Computed values

crystal, symmetry, system, method, remark, ΔE_sub [eV]
B20 AlPd, -, "Ru substituting for Pd, site fraction 1/16", PET-OMat-S (machine-learned potential), -, 0.9
Hf2N4ScZr, "P2/m, no. 10", "S substituting for N (next to 3 Hf, 1 Sc and 2 Zr), site fraction 1/16", DFT-PBEsol, -, 2.5
GaSn3Sr2Zn4, "P-4m2, no. 115", "Sb substituting for Sn (4-fold site), site fraction 1/12", DFT-PBEsol, -, 0.0
Ta2W5, "R-3m, no. 166", "Hf substituting for W (next to 4 Ta and 4 W), site fraction 1/20", PET-OMat-S (machine-learned potential), -, 0.7
β-O3Te, -, "Ir substituting for Te, site fraction 1/8", DFT (r2SCAN), -, 2.4
MoSTe3W, "Cm, no. 8", "I substituting for Te (site 1 of 3), site fraction 1/12", GAM, doubtful: it includes the strain energy of another functional's geometry, 1.0
Cu2SSe3SnZn, "P1, no. 1", "Br substituting for S, site fraction 1/4", SevenNet-l3i5 (machine-learned potential), -, 0.3
NaRhSe2, "R-3m, no. 166", "Ni substituting for Rh, site fraction 1/7", DFT (LDA), doubtful: it includes the strain energy of another functional's geometry, 0.8
cuprokalininite (Cr2CuS4), -, "Li substituting for Cu, site fraction 1/4", MACE-MPA-0 (machine-learned potential), -, -1.2
CrO2Sn, "P63/mmc, no. 194", "Cu substituting for Cr, site fraction 1/8", DFT-PBEsol, -, 3.0
NbIrCuAl, F-43m, "Sn substituting for Al, 1 in 8", DFT (r2SCAN), -, 1.7
SiSnTe3, "P-1, no. 2", "In substituting for Sn, site fraction 1/6", DFT (r2SCAN), -, 0.0
NbS3SeSn, "P3m1, no. 156", "Sb substituting for Sn (next to 6 S), site fraction 1/6", optB88-vdW, doubtful: it includes the strain energy of another functional's geometry, 1.0
GaInSb2, "Pm, no. 6", "S substituting for Sb (site 5 of 6), site fraction 1/12", hybrid DFT (HSE06), doubtful: it includes the strain energy of another functional's geometry, 0.0
Al2Fe3Ge, "P63/mmc, no. 194", "Ru substituting for Fe, site fraction 1/18", MACE-MPA-0 (machine-learned potential), -, 0.0
RbSb, "P21/c, no. 14", "S substituting for Sb (8-fold site), site fraction 1/16", PET-OMat-S (machine-learned potential), -, -0.6
AgCNS, C2/c, "B substituting for C, 1 in 8", DFT-PBEsol, -, 0.4
VNi2Zn, P4/mmm, "Al substituting for Zn, 1 in 8", hybrid DFT (HSE06), doubtful: it includes the strain energy of another functional's geometry, -0.8
Ag5Pd4, "C2/m, no. 12", "Pt substituting for Pd (next to 8 Ag and 4 Pd), site fraction 1/16", r2SCAN+SOC, doubtful: it includes the strain energy of another functional's geometry, 0.2
Se4Ti5, "I4/m, no. 87", "Fe substituting for Ti (12-fold site), site fraction 1/15", MACE-MPA-0 (machine-learned potential), -, 1.2
Pb3Cd2S5, C2/m, "In substituting for Pb (site 1 of 2), 1 in 9", DFT (r2SCAN), -, 0.5
Sb4Te3, "R-3m, no. 166", "Ni substituting for Sb (3-fold site), site fraction 1/16", hybrid DFT (HSE06), doubtful: it includes the strain energy of another functional's geometry, 1.4
2H-NbSe2, -, "P substituting for Se, site fraction 1/36", r2SCAN+D3(BJ), -, 0.9
CdO4Zn3, "I-42m, no. 121", "Ga substituting for Cd, site fraction 1/4", DFT (r2SCAN), -, -1.3